DFT (PBEsol) run on HfZrO4, 2D sheet, in-plane uniaxial ε = +1%, ⊥ shortest lattice translation finished: in-plane transverse strain = -0.221 %